Relaxed structures from a DFT study of the etch step (*N)2SiF2 + CH3F(g) → (*N)SiF3 + *N(CH3) (CH3F breaking the Si-N back bond; once the site has reacted with 1 HF; the site also has a dative bond to *NH2) on β-Si3N4(0001) with 6.0 F and 6.0 NH per nm²

They can include metastable forms, forms that only their symmetry keeps from distorting, and reference structures, such as a clean host or a free molecule. Many lattices were held, and may come from another functional. Learned potentials proposed many of the starting structures, and made any amorphous part.

A slab (1 C, 11 F, 31 H, 60 N and 45 Si atoms), relaxed in r2SCAN+rVV10 with the first 60 atoms held:
148
Lattice="13.1581 0 0 -6.5791 11.3953 0 0 0 25" pbc="T T F"
H 10.907 0.976 6
H 6.859 1.361 6
H 1.971 1.461 6
H 4.328 4.775 6
H 0.28 5.159 6
H 8.55 5.26 6
H -2.251 8.573 6
H 6.859 8.958 6
H 1.971 9.058 6
H 4.546 1.866 6.36
H -0.657 2.727 6.36
H 9.269 3.005 6.359
H -2.033 5.664 6.36
H 5.922 6.525 6.36
H 2.689 6.803 6.359
H 4.546 9.463 6.36
H -0.657 10.323 6.36
H -3.89 10.602 6.359
N 8.772 0 7.197
Si 10.487 0.212 7.197
Si 7.731 1.379 7.197
Si 1.52 2.207 7.197
N -0.203 2.392 7.197
N 4.609 2.426 7.197
N 8.752 2.779 7.197
N 2.193 3.798 7.197
Si 3.908 4.011 7.197
Si 1.152 5.177 7.197
Si 8.099 6.006 7.197
N -1.97 6.225 7.197
N 6.376 6.191 7.197
N 2.173 6.577 7.197
N -4.386 7.597 7.197
Si -2.672 7.809 7.197
Si 7.731 8.975 7.197
Si 1.52 9.804 7.197
N -0.203 9.989 7.197
N 4.609 10.023 7.197
N -4.406 10.375 7.197
N 4.386 0 8.649
N 10.985 1.02 8.649
N 1.97 1.372 8.649
N 6.783 1.406 8.649
Si 5.059 1.591 8.649
Si -1.152 2.42 8.649
Si 9.251 3.586 8.649
N -2.193 3.799 8.649
N 4.406 4.818 8.649
N 0.203 5.205 8.649
N 8.549 5.171 8.649
Si -1.52 5.389 8.649
Si 5.427 6.218 8.649
Si 2.672 7.384 8.649
N 4.386 7.597 8.649
N -2.173 8.617 8.649
N 1.97 8.969 8.649
N 6.782 9.003 8.649
Si 5.059 9.188 8.649
Si -1.152 10.017 8.649
Si -3.908 11.183 8.649
Si 10.503 0.195 10.093
Si 7.747 1.374 10.085
Si 1.513 2.186 10.141
N -0.223 2.401 10.105
N 4.628 2.424 10.094
N 8.756 2.788 10.099
N 2.188 3.78 10.111
Si 3.901 4 10.09
Si 1.159 5.166 10.089
Si 8.078 6.012 10.091
N -1.954 6.228 10.094
N 6.351 6.176 10.11
N 2.168 6.584 10.098
N 8.77 7.596 10.106
Si -2.672 7.809 10.091
Si 7.741 8.986 10.093
Si 1.512 9.802 10.094
N -0.213 9.986 10.101
N 4.631 10.01 10.109
N -4.391 10.384 10.099
N 2.21 11.389 10.111
N 6.812 1.354 11.525
Si -1.221 2.458 11.506
N 4.321 4.832 11.537
N 0.205 5.139 11.536
N 8.543 5.196 11.538
N -2.199 8.627 11.531
N 1.987 8.979 11.538
N 6.803 8.972 11.543
N 4.4 0.024 11.647
N 10.987 1.025 11.551
N 1.921 1.35 11.602
Si 5.1 1.608 11.556
Si 9.21 3.613 11.561
N 10.928 3.836 11.628
Si -1.509 5.416 11.556
Si 5.397 6.183 11.575
Si 2.669 7.387 11.561
Si 5.087 9.172 11.571
Si -1.164 10.016 11.566
Si -3.898 11.19 11.571
N 4.387 7.591 11.665
N 4.732 2.562 12.914
N 8.7 2.732 12.937
N -1.976 6.308 12.933
N 2.134 6.503 12.928
N -0.147 9.955 12.944
N 4.604 10.076 12.941
N -4.328 10.244 12.923
Si 10.459 0.202 12.978
Si 7.731 1.343 12.975
N -0.281 2.575 13.021
Si 3.83 3.988 12.972
Si 1.183 5.109 12.961
Si 8.099 6.007 12.988
N 6.413 6.133 12.955
Si -2.708 7.84 12.978
Si 7.752 8.949 12.983
Si 1.537 9.802 12.98
N 8.761 7.573 13.141
N 2.195 11.383 13.129
Si 1.54 1.985 13.215
N 2.131 3.699 13.156
H -0.463 3.482 13.446
H -0.727 1.932 13.682
H 4.656 1.997 13.752
H 9.094 3.057 13.812
H -1.971 5.784 13.801
H 5.934 6.343 13.824
H 2.592 6.773 13.791
H 4.686 9.575 13.818
H -0.616 10.2 13.809
H -4.052 10.657 13.808
F 0.705 0.706 13.902
F 2.768 1.529 14.227
F 4.26 4.861 14.249
F 0.183 5.154 14.222
F 10.94 1.036 14.26
F 6.792 1.319 14.262
F 8.602 5.174 14.258
F -2.222 8.637 14.272
F 2.029 8.977 14.255
F 6.796 8.975 14.259
F 0.599 2.789 15.68
H 2.017 4.187 16.054
C 1.593 3.3 16.526
H 2.355 2.53 16.649
H 1.125 3.549 17.478

A slab (1 C, 11 F, 31 H, 60 N and 45 Si atoms), relaxed in r2SCAN+rVV10 with the first 60 atoms held:
148
Lattice="13.1581 0 0 -6.5791 11.3953 0 0 0 25" pbc="T T F"
H 10.907 0.976 6
H 6.859 1.361 6
H 1.971 1.461 6
H 4.328 4.775 6
H 0.28 5.159 6
H 8.55 5.26 6
H -2.251 8.573 6
H 6.859 8.958 6
H 1.971 9.058 6
H 4.546 1.866 6.36
H -0.657 2.727 6.36
H 9.269 3.005 6.359
H -2.033 5.664 6.36
H 5.922 6.525 6.36
H 2.689 6.803 6.359
H 4.546 9.463 6.36
H -0.657 10.323 6.36
H -3.89 10.602 6.359
N 8.772 0 7.197
Si 10.487 0.212 7.197
Si 7.731 1.379 7.197
Si 1.52 2.207 7.197
N -0.203 2.392 7.197
N 4.609 2.426 7.197
N 8.752 2.779 7.197
N 2.193 3.798 7.197
Si 3.908 4.011 7.197
Si 1.152 5.177 7.197
Si 8.099 6.006 7.197
N -1.97 6.225 7.197
N 6.376 6.191 7.197
N 2.173 6.577 7.197
N -4.386 7.597 7.197
Si -2.672 7.809 7.197
Si 7.731 8.975 7.197
Si 1.52 9.804 7.197
N -0.203 9.989 7.197
N 4.609 10.023 7.197
N -4.406 10.375 7.197
N 4.386 0 8.649
N 10.985 1.02 8.649
N 1.97 1.372 8.649
N 6.783 1.406 8.649
Si 5.059 1.591 8.649
Si -1.152 2.42 8.649
Si 9.251 3.586 8.649
N -2.193 3.799 8.649
N 4.406 4.818 8.649
N 0.203 5.205 8.649
N 8.549 5.171 8.649
Si -1.52 5.389 8.649
Si 5.427 6.218 8.649
Si 2.672 7.384 8.649
N 4.386 7.597 8.649
N -2.173 8.617 8.649
N 1.97 8.969 8.649
N 6.782 9.003 8.649
Si 5.059 9.188 8.649
Si -1.152 10.017 8.649
Si -3.908 11.183 8.649
Si 10.49 0.189 10.081
Si 7.746 1.372 10.084
Si 1.513 2.186 10.145
N -0.221 2.394 10.089
N 4.629 2.424 10.099
N 8.761 2.786 10.101
N 2.195 3.78 10.109
Si 3.906 4.002 10.088
Si 1.165 5.162 10.088
Si 8.089 6.016 10.088
N -1.943 6.224 10.106
N 6.363 6.191 10.099
N 2.164 6.587 10.102
N -4.382 7.6 10.101
Si -2.667 7.808 10.095
Si 7.745 8.993 10.093
Si 1.503 9.8 10.094
N -0.221 9.985 10.104
N 4.626 10.009 10.104
N -4.402 10.402 10.113
N 2.201 11.384 10.099
N 10.962 1.018 11.532
N 6.809 1.337 11.522
Si -1.211 2.426 11.487
N 4.343 4.865 11.511
N 0.223 5.107 11.543
N 8.568 5.196 11.53
N -2.212 8.637 11.536
N 1.983 8.984 11.539
N 6.793 8.955 11.532
N 1.916 1.382 11.621
Si 5.1 1.611 11.566
Si 9.227 3.605 11.564
Si -1.49 5.399 11.567
Si 5.416 6.213 11.56
Si 2.659 7.389 11.569
Si 5.083 9.177 11.565
Si -1.175 10.025 11.57
Si -3.926 11.216 11.603
N 4.385 0.027 11.666
N 10.954 3.814 11.655
N 4.379 7.6 11.672
N -0.205 2.354 12.944
N 4.816 2.623 12.913
N 8.698 2.727 12.935
N 6.436 6.15 12.934
N -1.948 6.305 12.939
N 2.102 6.522 12.943
N -0.156 9.955 12.947
N 4.62 10.096 12.936
Si 10.437 0.206 12.962
Si 7.724 1.342 12.973
Si 3.925 4.052 12.965
Si 1.194 5.098 12.971
Si 8.121 6.01 12.978
Si -2.69 7.83 12.981
Si 7.728 8.926 12.981
Si 1.524 9.799 12.982
N -4.478 10.314 12.954
N 8.778 7.58 13.134
N 2.184 11.379 13.129
N 2.24 3.756 13.16
Si 1.707 2.111 13.275
H -0.522 1.537 13.472
H -0.482 3.099 13.589
H 4.8 2.086 13.772
H 9.078 3.058 13.814
H -1.891 5.8 13.816
H 5.965 6.375 13.803
H 2.572 6.784 13.803
H 4.633 9.566 13.801
H -0.626 10.193 13.814
H -4.013 10.546 13.829
F 2.952 1.218 13.884
F 10.948 1.033 14.24
F 4.342 4.938 14.231
F 0.176 5.02 14.21
F 8.616 5.173 14.245
F 6.741 8.883 14.239
F 6.792 1.314 14.266
F -2.214 8.65 14.258
F 2.033 8.983 14.255
F 1.057 1.95 14.802
F -4.089 10.094 15.839
H -5.984 10.729 16.179
H 1.899 0.481 16.603
C -4.991 10.833 16.618
H -4.971 10.423 17.629

A slab (1 C, 11 F, 31 H, 60 N and 45 Si atoms), relaxed in r2SCAN+rVV10 with the first 60 atoms held:
148
Lattice="13.1581 0 0 -6.5791 11.3953 0 0 0 25" pbc="T T F"
H 10.907 0.976 6
H 6.859 1.361 6
H 1.971 1.461 6
H 4.328 4.775 6
H 0.28 5.159 6
H 8.55 5.26 6
H -2.251 8.573 6
H 6.859 8.958 6
H 1.971 9.058 6
H 4.546 1.866 6.36
H -0.657 2.727 6.36
H 9.269 3.005 6.359
H -2.033 5.664 6.36
H 5.922 6.525 6.36
H 2.689 6.803 6.359
H 4.546 9.463 6.36
H -0.657 10.323 6.36
H -3.89 10.602 6.359
N 8.772 0 7.197
Si 10.487 0.212 7.197
Si 7.731 1.379 7.197
Si 1.52 2.207 7.197
N -0.203 2.392 7.197
N 4.609 2.426 7.197
N 8.752 2.779 7.197
N 2.193 3.798 7.197
Si 3.908 4.011 7.197
Si 1.152 5.177 7.197
Si 8.099 6.006 7.197
N -1.97 6.225 7.197
N 6.376 6.191 7.197
N 2.173 6.577 7.197
N -4.386 7.597 7.197
Si -2.672 7.809 7.197
Si 7.731 8.975 7.197
Si 1.52 9.804 7.197
N -0.203 9.989 7.197
N 4.609 10.023 7.197
N -4.406 10.375 7.197
N 4.386 0 8.649
N 10.985 1.02 8.649
N 1.97 1.372 8.649
N 6.783 1.406 8.649
Si 5.059 1.591 8.649
Si -1.152 2.42 8.649
Si 9.251 3.586 8.649
N -2.193 3.799 8.649
N 4.406 4.818 8.649
N 0.203 5.205 8.649
N 8.549 5.171 8.649
Si -1.52 5.389 8.649
Si 5.427 6.218 8.649
Si 2.672 7.384 8.649
N 4.386 7.597 8.649
N -2.173 8.617 8.649
N 1.97 8.969 8.649
N 6.782 9.003 8.649
Si 5.059 9.188 8.649
Si -1.152 10.017 8.649
Si -3.908 11.183 8.649
Si 10.504 0.195 10.093
Si 7.747 1.373 10.085
Si 1.513 2.185 10.141
N -0.222 2.4 10.105
N 4.627 2.423 10.094
N 8.756 2.787 10.098
N 2.188 3.779 10.11
Si 3.901 3.999 10.09
Si 1.16 5.166 10.088
Si 8.079 6.013 10.091
N -1.954 6.228 10.093
N 6.351 6.178 10.109
N 2.169 6.584 10.098
N 8.77 7.596 10.103
Si -2.673 7.809 10.091
Si 7.742 8.986 10.093
Si 1.512 9.802 10.094
N -0.213 9.986 10.1
N 4.632 10.01 10.109
N -4.39 10.384 10.099
N 2.211 11.388 10.109
N 6.812 1.351 11.524
Si -1.221 2.458 11.507
N 4.322 4.833 11.536
N 0.206 5.138 11.535
N 8.544 5.197 11.536
N -2.2 8.628 11.531
N 1.988 8.98 11.538
N 6.804 8.972 11.543
N 4.4 0.024 11.645
N 10.986 1.025 11.552
N 1.92 1.35 11.603
Si 5.101 1.607 11.556
Si 9.211 3.612 11.56
N 10.929 3.836 11.625
Si -1.508 5.416 11.555
Si 5.398 6.184 11.574
Si 2.67 7.388 11.561
Si 5.088 9.172 11.572
Si -1.164 10.016 11.565
Si -3.898 11.19 11.572
N 4.387 7.591 11.663
N 4.737 2.564 12.913
N 8.7 2.731 12.935
N -1.974 6.309 12.931
N 2.134 6.503 12.929
N -0.147 9.956 12.943
N 4.606 10.077 12.941
N -4.33 10.246 12.925
Si 10.458 0.203 12.978
Si 7.73 1.343 12.974
N -0.28 2.574 13.021
Si 3.832 3.988 12.97
Si 1.184 5.108 12.959
Si 8.101 6.006 12.987
N 6.415 6.133 12.953
Si -2.707 7.84 12.978
Si 7.752 8.948 12.983
Si 1.536 9.801 12.98
N 8.763 7.573 13.138
N 2.195 11.382 13.128
Si 1.544 1.985 13.217
N 2.134 3.699 13.153
H -0.462 3.48 13.447
H -0.725 1.929 13.682
H 4.662 2 13.751
H 9.082 3.065 13.812
H -1.943 5.795 13.803
H 5.936 6.335 13.823
H 2.585 6.777 13.794
H 4.697 9.581 13.82
H -0.616 10.197 13.809
H -4.051 10.657 13.809
F 0.71 0.711 13.915
F 2.777 1.528 14.222
F 4.262 4.86 14.249
F 0.182 5.152 14.219
F 10.939 1.036 14.261
F 6.791 1.317 14.261
F 8.604 5.173 14.254
F -2.221 8.636 14.271
F 2.027 8.977 14.255
F 6.795 8.97 14.258
F 0.657 2.807 15.678
H 2.259 4.02 15.934
C 1.668 3.308 16.51
H 2.286 2.469 16.829
H 1.189 3.792 17.362

A slab (1 C, 11 F, 31 H, 60 N and 45 Si atoms), relaxed in r2SCAN+rVV10 with the first 60 atoms held:
148
Lattice="13.1581 0 0 -6.5791 11.3953 0 0 0 25" pbc="T T F"
H 10.907 0.976 6
H 6.859 1.361 6
H 1.971 1.461 6
H 4.328 4.775 6
H 0.28 5.159 6
H 8.55 5.26 6
H -2.251 8.573 6
H 6.859 8.958 6
H 1.971 9.058 6
H 4.546 1.866 6.36
H -0.657 2.727 6.36
H 9.269 3.005 6.359
H -2.033 5.664 6.36
H 5.922 6.525 6.36
H 2.689 6.803 6.359
H 4.546 9.463 6.36
H -0.657 10.323 6.36
H -3.89 10.602 6.359
N 8.772 0 7.197
Si 10.487 0.212 7.197
Si 7.731 1.379 7.197
Si 1.52 2.207 7.197
N -0.203 2.392 7.197
N 4.609 2.426 7.197
N 8.752 2.779 7.197
N 2.193 3.798 7.197
Si 3.908 4.011 7.197
Si 1.152 5.177 7.197
Si 8.099 6.006 7.197
N -1.97 6.225 7.197
N 6.376 6.191 7.197
N 2.173 6.577 7.197
N -4.386 7.597 7.197
Si -2.672 7.809 7.197
Si 7.731 8.975 7.197
Si 1.52 9.804 7.197
N -0.203 9.989 7.197
N 4.609 10.023 7.197
N -4.406 10.375 7.197
N 4.386 0 8.649
N 10.985 1.02 8.649
N 1.97 1.372 8.649
N 6.783 1.406 8.649
Si 5.059 1.591 8.649
Si -1.152 2.42 8.649
Si 9.251 3.586 8.649
N -2.193 3.799 8.649
N 4.406 4.818 8.649
N 0.203 5.205 8.649
N 8.549 5.171 8.649
Si -1.52 5.389 8.649
Si 5.427 6.218 8.649
Si 2.672 7.384 8.649
N 4.386 7.597 8.649
N -2.173 8.617 8.649
N 1.97 8.969 8.649
N 6.782 9.003 8.649
Si 5.059 9.188 8.649
Si -1.152 10.017 8.649
Si -3.908 11.183 8.649
Si 10.503 0.194 10.093
Si 7.747 1.373 10.085
Si 1.513 2.185 10.141
N -0.223 2.4 10.105
N 4.626 2.423 10.094
N 8.756 2.787 10.098
N 2.188 3.779 10.111
Si 3.901 4 10.09
Si 1.16 5.166 10.089
Si 8.079 6.013 10.091
N -1.955 6.228 10.093
N 6.351 6.178 10.109
N 2.169 6.584 10.098
N 8.77 7.596 10.103
Si -2.673 7.809 10.09
Si 7.742 8.986 10.093
Si 1.512 9.802 10.094
N -0.213 9.986 10.1
N 4.631 10.01 10.109
N -4.39 10.383 10.099
N 2.21 11.388 10.108
N 6.811 1.352 11.523
Si -1.222 2.457 11.506
N 4.322 4.832 11.536
N 0.205 5.14 11.535
N 8.544 5.196 11.536
N -2.199 8.627 11.53
N 1.988 8.98 11.537
N 6.803 8.972 11.543
N 4.4 0.024 11.646
N 10.986 1.024 11.551
N 1.92 1.35 11.603
Si 5.1 1.607 11.556
Si 9.211 3.612 11.559
N 10.928 3.836 11.625
Si -1.509 5.416 11.555
Si 5.398 6.183 11.575
Si 2.67 7.388 11.561
Si 5.088 9.172 11.571
Si -1.164 10.016 11.565
Si -3.899 11.19 11.572
N 4.387 7.591 11.663
N 4.732 2.562 12.914
N 8.7 2.731 12.935
N -1.976 6.308 12.931
N 2.134 6.504 12.929
N -0.147 9.956 12.943
N 4.604 10.077 12.941
N -4.328 10.244 12.924
Si 10.458 0.202 12.978
Si 7.73 1.343 12.973
N -0.282 2.576 13.021
Si 3.83 3.987 12.969
Si 1.183 5.11 12.96
Si 8.101 6.006 12.986
N 6.414 6.132 12.954
Si -2.707 7.84 12.977
Si 7.752 8.948 12.982
Si 1.537 9.802 12.98
N 8.762 7.572 13.137
N 2.194 11.383 13.127
Si 1.54 1.985 13.217
N 2.132 3.7 13.154
H -0.463 3.485 13.442
H -0.728 1.935 13.685
H 4.654 1.997 13.751
H 9.089 3.059 13.811
H -1.955 5.79 13.801
H 5.936 6.332 13.824
H 2.587 6.777 13.794
H 4.69 9.578 13.819
H -0.615 10.2 13.809
H -4.054 10.659 13.808
F 0.704 0.707 13.904
F 2.768 1.533 14.228
F 0.182 5.157 14.22
F 10.938 1.037 14.261
F 6.79 1.318 14.26
F 4.262 4.855 14.25
F 8.605 5.172 14.254
F -2.22 8.634 14.271
F 2.027 8.977 14.255
F 6.794 8.97 14.257
F 0.621 2.81 15.66
H 2.35 3.846 15.874
C 1.558 3.431 16.498
H 1.044 4.217 17.051
H 1.957 2.672 17.172

A slab (1 C, 11 F, 31 H, 60 N and 45 Si atoms), relaxed in r2SCAN+rVV10 with the first 60 atoms held:
148
Lattice="13.1581 0 0 -6.5791 11.3953 0 0 0 25" pbc="T T F"
H 10.907 0.976 6
H 6.859 1.361 6
H 1.971 1.461 6
H 4.328 4.775 6
H 0.28 5.159 6
H 8.55 5.26 6
H -2.251 8.573 6
H 6.859 8.958 6
H 1.971 9.058 6
H 4.546 1.866 6.36
H -0.657 2.727 6.36
H 9.269 3.005 6.359
H -2.033 5.664 6.36
H 5.922 6.525 6.36
H 2.689 6.803 6.359
H 4.546 9.463 6.36
H -0.657 10.323 6.36
H -3.89 10.602 6.359
N 8.772 0 7.197
Si 10.487 0.212 7.197
Si 7.731 1.379 7.197
Si 1.52 2.207 7.197
N -0.203 2.392 7.197
N 4.609 2.426 7.197
N 8.752 2.779 7.197
N 2.193 3.798 7.197
Si 3.908 4.011 7.197
Si 1.152 5.177 7.197
Si 8.099 6.006 7.197
N -1.97 6.225 7.197
N 6.376 6.191 7.197
N 2.173 6.577 7.197
N -4.386 7.597 7.197
Si -2.672 7.809 7.197
Si 7.731 8.975 7.197
Si 1.52 9.804 7.197
N -0.203 9.989 7.197
N 4.609 10.023 7.197
N -4.406 10.375 7.197
N 4.386 0 8.649
N 10.985 1.02 8.649
N 1.97 1.372 8.649
N 6.783 1.406 8.649
Si 5.059 1.591 8.649
Si -1.152 2.42 8.649
Si 9.251 3.586 8.649
N -2.193 3.799 8.649
N 4.406 4.818 8.649
N 0.203 5.205 8.649
N 8.549 5.171 8.649
Si -1.52 5.389 8.649
Si 5.427 6.218 8.649
Si 2.672 7.384 8.649
N 4.386 7.597 8.649
N -2.173 8.617 8.649
N 1.97 8.969 8.649
N 6.782 9.003 8.649
Si 5.059 9.188 8.649
Si -1.152 10.017 8.649
Si -3.908 11.183 8.649
N 8.76 0.025 10.092
Si 10.476 0.216 10.09
Si 7.727 1.41 10.1
N -0.22 2.403 10.11
N 4.616 2.416 10.094
N 8.751 2.815 10.112
Si 3.902 3.997 10.106
Si 1.164 5.172 10.109
Si 8.084 5.996 10.092
N -1.937 6.22 10.111
N 6.356 6.166 10.106
N 2.168 6.596 10.104
N 8.775 7.575 10.099
Si -2.672 7.798 10.085
Si 7.736 8.949 10.08
Si 1.515 9.833 10.075
N -0.209 9.979 10.091
N 4.616 10.028 10.099
N -4.347 10.307 10.059
Si 1.52 2.16 10.159
N 2.187 3.777 10.171
N 10.86 1.094 11.531
N 1.984 1.272 11.53
N 6.773 1.422 11.542
Si -1.191 2.411 11.533
N 8.596 5.214 11.538
Si 2.664 7.457 11.538
N -2.213 8.64 11.527
N 6.776 8.899 11.513
N 2.003 9.043 11.512
Si -3.824 11.167 11.453
Si 5.05 1.608 11.574
Si 9.245 3.613 11.584
N 4.344 4.835 11.56
N 0.239 5.185 11.585
Si -1.489 5.405 11.582
Si 5.408 6.213 11.571
Si 5.061 9.203 11.569
Si -1.123 9.989 11.561
N -2.179 3.816 11.703
N 4.382 7.607 11.651
N -2.144 11.376 11.662
F 13.115 0.017 11.943
N -0.062 2.322 12.939
N 4.486 2.475 12.93
H 0.685 3.042 12.941
N 6.454 6.18 12.928
N -1.978 6.317 12.946
Si 7.689 8.934 12.949
N -0.129 9.921 12.944
N 4.486 10.081 12.925
N -4.528 10.425 12.922
Si 10.412 0.254 12.967
Si 0.98 0.751 13.03
Si 7.69 1.397 12.997
N 8.656 2.789 12.963
Si 3.87 4.044 13.02
Si 8.137 6.048 12.969
N 2.066 6.725 12.95
Si -2.683 7.846 12.97
Si 1.56 9.839 12.975
N 8.728 0.042 13.134
Si 1.143 5.335 13.05
N -4.373 7.64 13.117
N 2.201 4.063 13.525
H 4.039 1.846 13.592
H -3.867 10.472 13.698
H -0.587 2.414 13.81
H 9.101 3.064 13.83
H -1.974 5.792 13.812
H 5.983 6.327 13.812
H 2.622 6.937 13.771
H 4.531 9.578 13.803
H -0.591 10.214 13.798
F 2.162 1.29 14.061
F 10.874 1.171 14.192
F 4.545 4.849 14.24
F -2.258 8.73 14.232
F 6.731 8.901 14.213
F 0.127 0.188 14.313
F 6.731 1.364 14.265
F 0.101 5.339 14.265
F 8.642 5.258 14.26
F 2.064 9.062 14.276
C 2.134 3.782 15
H 2.942 3.117 15.3
H 1.201 3.281 15.256
H 2.215 4.699 15.592

A slab (1 C, 11 F, 31 H, 60 N and 45 Si atoms), relaxed in r2SCAN+rVV10 with the first 60 atoms held:
148
Lattice="13.1581 0 0 -6.5791 11.3953 0 0 0 25" pbc="T T F"
H 10.907 0.976 6
H 6.859 1.361 6
H 1.971 1.461 6
H 4.328 4.775 6
H 0.28 5.159 6
H 8.55 5.26 6
H -2.251 8.573 6
H 6.859 8.958 6
H 1.971 9.058 6
H 4.546 1.866 6.36
H -0.657 2.727 6.36
H 9.268 3.005 6.359
H -2.033 5.664 6.36
H 5.922 6.525 6.36
H 2.69 6.803 6.359
H 4.546 9.463 6.36
H -0.657 10.323 6.36
H -3.89 10.602 6.359
N 8.772 0 7.197
Si 10.487 0.212 7.197
Si 7.731 1.378 7.197
Si 1.52 2.207 7.197
N -0.203 2.392 7.197
N 4.609 2.426 7.197
N 8.752 2.779 7.197
N 2.193 3.798 7.197
Si 3.908 4.011 7.197
Si 1.152 5.177 7.197
Si 8.099 6.006 7.197
N -1.97 6.225 7.197
N 6.376 6.19 7.197
N 2.173 6.577 7.197
N -4.386 7.597 7.197
Si -2.672 7.809 7.197
Si 7.731 8.975 7.197
Si 1.52 9.804 7.197
N -0.203 9.989 7.197
N 4.609 10.023 7.197
N -4.406 10.375 7.197
N 4.386 0 8.649
N 10.985 1.02 8.649
N 1.97 1.372 8.649
N 6.782 1.406 8.649
Si 5.059 1.591 8.649
Si -1.152 2.42 8.649
Si 9.251 3.586 8.649
N -2.193 3.798 8.649
N 4.406 4.818 8.649
N 0.203 5.205 8.649
N 8.549 5.171 8.649
Si -1.52 5.39 8.649
Si 5.427 6.218 8.649
Si 2.672 7.384 8.649
N 4.386 7.597 8.649
N -2.173 8.617 8.649
N 1.97 8.969 8.649
N 6.782 9.003 8.649
Si 5.059 9.188 8.649
Si -1.152 10.017 8.649
Si -3.908 11.183 8.649
N 8.778 0.007 10.096
Si 10.49 0.193 10.085
Si 7.738 1.386 10.087
N -0.227 2.407 10.098
N 4.621 2.42 10.091
N 8.757 2.79 10.098
Si 3.904 3.993 10.096
Si 1.167 5.161 10.1
Si 8.084 6.014 10.089
N -1.937 6.222 10.099
N 6.358 6.182 10.098
N 2.168 6.586 10.102
N -4.381 7.596 10.11
Si -2.662 7.803 10.091
Si 7.746 8.989 10.091
Si 1.507 9.819 10.083
N -0.214 9.993 10.095
N 4.626 10.013 10.105
N -4.385 10.381 10.091
Si 1.5 2.156 10.186
N 2.19 3.764 10.181
N 10.96 1.02 11.54
N 6.796 1.386 11.527
Si -1.242 2.438 11.478
N 4.346 4.835 11.538
N 8.548 5.191 11.529
Si 2.669 7.435 11.542
N -2.165 8.604 11.525
N 1.99 9.017 11.523
N 6.804 8.985 11.541
N 4.398 0.015 11.629
Si 5.08 1.597 11.553
Si 9.217 3.613 11.557
N 10.937 3.832 11.622
N 0.241 5.137 11.572
Si -1.495 5.407 11.564
Si 5.41 6.209 11.558
N 4.387 7.599 11.64
Si 5.087 9.184 11.57
Si -1.162 10.011 11.558
Si -3.898 11.182 11.571
N 1.843 1.307 11.659
N 4.616 2.506 12.913
N 8.702 2.741 12.933
N 6.44 6.197 12.918
N -1.983 6.295 12.929
N 2.095 6.649 12.943
N -0.15 9.968 12.937
N -4.244 10.137 12.875
N 4.546 10.054 12.934
Si 10.441 0.199 12.972
Si 7.716 1.363 12.977
N -0.308 2.493 12.975
Si 3.933 4.034 13.003
Si 1.183 5.247 13.016
Si 8.114 5.995 12.981
Si -2.698 7.834 12.972
Si 7.763 8.911 12.971
Si 1.533 9.821 12.977
N 8.756 0.008 13.118
N 8.781 7.547 13.152
H -0.247 3.442 13.325
Si 1.224 1.499 13.404
F 0.292 0.168 13.458
N 2.251 3.96 13.554
H 4.355 1.893 13.68
H -0.917 2.06 13.684
H -3.803 10.42 13.741
H 9.085 3.07 13.811
H -1.999 5.768 13.794
H 5.974 6.425 13.787
H 2.603 6.909 13.782
H 4.774 9.625 13.824
H -0.618 10.206 13.804
F 2.682 1.045 14.023
F 4.607 4.872 14.192
F 0.103 5.238 14.205
F 6.794 8.932 14.24
F 10.912 1.036 14.258
F 6.775 1.35 14.259
F 8.581 5.145 14.25
F -2.2 8.625 14.266
F 2.009 9.022 14.273
F 0.815 1.953 14.948
C 2.33 4.071 15.077
H 2.679 5.058 15.393
H 3.026 3.322 15.457
H 1.363 3.87 15.513
